hexagonal PbI2(0001) [4H polytype] on cubic GaP(111)B
functional: r2SCAN+rVV10 with HSE06 band edges
VBO (PbI2 relative to GaP): -2.11 eV

Pt3Si/SiGe(100) interface
functional: r2SCAN with HSE06 band edges
Schottky barrier Φ_n: 0.72 eV
Schottky barrier Φ_p: 0.32 eV

tetragonal Ta2Se(001)/cubic CuBr(110) stack
functional: r2SCAN+rVV10 with HSE06 band edges
remark: this method failed a lab check: a barrier's change between two metals on one substrate
Schottky barrier Φ_n: 0.77 eV
Schottky barrier Φ_p: 1.42 eV

CrTi on amorphous HfO2
functional: r2SCAN
remark: a learned potential made the glass; this method failed a lab check: effective work function on HfO₂
effective metal work function: 3.619 eV

cubic MgSe(100) on orthorhombic PbBr2(001)
functional: r2SCAN+rVV10 with HSE06 band edges
VBO (MgSe relative to PbBr2): 1.51 eV

Co2B/AlN(0001) interface
functional: r2SCAN
specific interfacial energy: 2.88 J m⁻²

tetragonal Ti3Ge(100)/cubic NaH(100) junction
functional: r2SCAN+rVV10
minimum interfacial distance: 1.91 Å
dipole-induced potential shift at the interface: 1.93 eV

tetragonal SnO2(110)/rhombohedral ScAlCO(01-12) junction
functional: r2SCAN+rVV10
work of separation per unit area: 1.72 J m⁻²
minimum interfacial distance: 1.79 Å
dipole-induced potential shift at the interface: 2.37 eV

a-Sr0.8Ti0.2O1.2/GaN gate stack
functional: dielectric-dependent PBE0
remark: a learned potential made the glass
computed band gap of the dielectric: 5.032 eV

InSe(0001) [P-6m2]/tetragonal SrBr2(100) junction
functional: r2SCAN+rVV10
work of separation per unit area: 0.24 J m⁻²
minimum interfacial distance: 3.43 Å
dipole-induced potential shift at the interface: -0.32 eV

Mg0.0625Zn0.9375S/GaSb0.0625P0.9375 heterojunction on Mg0.0625Zn0.9375S(110)
functional: HSE06 + SOC
remark: this method failed a lab check: barrier for electrons
CBO (GaSb0.0625P0.9375 relative to Mg0.0625Zn0.9375S): -0.225 eV

Fm-3m ZrN(100) on R-3c IrF3(01-12)
functional: r2SCAN+rVV10 with HSE06 band edges
remark: this method failed a lab check: a barrier's change between two metals on one substrate
Schottky barrier Φ_n: 2.22 eV
Schottky barrier Φ_p: 1.01 eV

hexagonal YB2(10-11)/orthorhombic LaLuO3(100) junction
functional: r2SCAN+rVV10
minimum interfacial distance: 1.48 Å
dipole-induced potential shift at the interface: 1.13 eV

N in place of C at the interface of SiO2 on 4H-SiC(0001), 1.74×10¹⁴ per cm²
functional: HSE06
remark: a nearly equal site gives another shift; includes band bending; a lone dopant may differ; an idealized interface; this method failed its lab check
dopant-induced potential step at the SiO2/SiC interface (positive when SiO2 bands rise relative to SiC): -1.24 eV

amorphous Mg0.8Al0.2O1.1 on GaN
functional: r2SCAN
remark: a learned potential made the glass
gate dielectric density: 2.866 g/cc
ion-clamped dielectric constant of the insulator: 2.799

hexagonal TaB2(0001)/orthorhombic BiVO4(010) junction
functional: r2SCAN+rVV10
minimum interfacial distance: 2.00 Å
dipole-induced potential shift at the interface: 0.01 eV

amorphous SiO2/largely crystalline HfO2 with an oxide layer of 50% Al and 50% Na
functional: r2SCAN with HSE06's opening
remark: a learned potential made the glass
computed slab band gap: 4.794 eV

Ta2Se/1L SnS junction
functional: r2SCAN+rVV10
unrelaxed work of adhesion: 0.348 J m⁻²
interlayer distance: 3.232 Å
work function Φ of the contact: 3.783 eV
vacuum level shift on adding the 2D layer: 0.104 eV

amorphous Zr0.8Si0.2O2 on 4H-SiC
functional: dielectric-dependent PBE0
remark: a learned potential made the glass
computed band gap of the dielectric: 6.102 eV

tetragonal CoPt(001)/orthorhombic SrNbO3(010) junction
functional: r2SCAN+rVV10
work of separation per unit area: 2.70 J m⁻²
minimum interfacial distance: 2.07 Å
Φ(CoPt) − Φ(SrNbO3): 2.79 eV

Pm-3m ThTe(110) on C2/c V2Se9(110)
functional: r2SCAN+rVV10 with HSE06 band edges
remark: this method failed a lab check: a barrier's change between two metals on one substrate
Schottky barrier Φ_n: 0.57 eV
Schottky barrier Φ_p: 0.96 eV

MoSeTe/ZrSeS bilayer
functional: r2SCAN+rVV10 with HSE06 band edges
remark: unreliable, as it has next to no gap
CBO (MoSeTe relative to ZrSeS): 1.319 eV

hexagonal TaS2(0001)/rhombohedral MgPSe3(0001) stack
functional: r2SCAN+rVV10 with HSE06 band edges
remark: this method failed a lab check: a barrier's change between two metals on one substrate
Schottky barrier Φ_n: 2.25 eV
Schottky barrier Φ_p: 0.75 eV

orthorhombic Ru2Si(001)/orthorhombic Ta3N5(001) junction
functional: r2SCAN+rVV10
minimum interfacial distance: 2.00 Å
dipole-induced potential shift at the interface: 1.31 eV